Calculated properties

Ca3N2 [P-3m1, No. 164], (10-10) biaxial strain, ε = -1.2% by SOGGA => E_strained − E_unstrained 0.787 meV atom⁻¹, direction-averaged in-plane stress σip (positive for tension) -0.551 GPa
Hf5InN4 [Pm, No. 6] by PET-OMat-S (machine-learned potential) (remark: doubtful: it includes the strain energy of another functional's geometry) => mixing energy relative to In3N2 and Hf3N2 in the R-3m structure -84.59 meV atom⁻¹
Al3PAsSb [P3m1], +2.4% biaxial strain in the (11-20) plane by r2SCAN => εzz (z normal to the (11-20) plane) -1.241 %
InGa3TiSb5 [R3m, No. 160] by PET-OMat-S (machine-learned potential) => lowest Γ-point phonon frequency excluding acoustic modes (imaginary reported as negative) 20.88 cm⁻¹
wurtzite CdS, -2.25% axial strain in the [1-100] direction by r2SCAN => calculated smallest direct gap 1.569 eV [lab value: unstrained CdS (P63mc): band gap = 2.42 eV (bulk)]
ordered Sn0.25Ge0.75S0.5Se0.5 [R3m, No. 160], (0001) biaxial strain, ε∥ = -1.5%, ε⊥ = 0 by PBEsol => average nearest-neighbour interatomic distance 2.649 Å, d_min(Se–first shell) 2.652 Å, longest Se–X distance (X = first-shell neighbor) 2.878 Å
CsCaH2F [P4/mmm, No. 123] by r2SCAN+D3(BJ)-ATM => average electron effective mass 0.46 mₑ
TiCu3 [Fm-3m, No. 225] by r2SCAN-L => cell volume per atom 12.9 Å³/atom
TaW2MoN4 [Pmm2] by r2SCAN => cell volume per atom 10.3 Å³/atom
Ra2ZnSeO6 [Fm-3m] by revTPSS (remark: doubtful: it includes the strain energy of another functional's geometry) => E_f -1.67 eV/atom
ordered SrGa1.5Al0.5 [Cm, No. 8] by HSE06 => calculated band-gap energy 0.00 eV
LiBS2 [I-42d] by HSE06 => cell volume per atom 14.6 Å³/atom